- Ge(100)-(2×1):H with one H per dimer atom, reaction Ge-H* + SiCl4 → Ge-SiCl3* + HCl, 1.28 nm² cell: r2SCAN+rVV10 length of the Si-Ge bond created by the reaction, measured in the product 2.37 angstrom
- Cl-terminated Si0.5Ge0.5(100)-(2×1) (one Cl per dimer atom), reaction SiH3Cl → SiH3* + Cl* (opening one of the surface's Si-Ge bonds), 1.22 nm² cell: r2SCAN+rVV10 (remark: one random arrangement of the alloy) length of the Si-Ge bond created by the reaction, measured in the product 2.40 angstrom, length of the Cl-Si bond created by the reaction, measured in the product 2.07 angstrom